* TaMoW2 [P2/m]: SevenNet-0 (machine-learned potential) formation energy -0.20 eV/atom
* In3Al2N5 [R3m]: PBEsol lowest optical phonon at the zone centre (negative if imaginary) 56.09 cm⁻¹, mean lattice thermal conductivity at 300 K 46.71 W/(m K), lattice thermal conductivity across the c axis at 300 K 59.19 W/(m K), mean lattice thermal conductivity at 300 K with a single isotope of each element 46.99 W/(m K)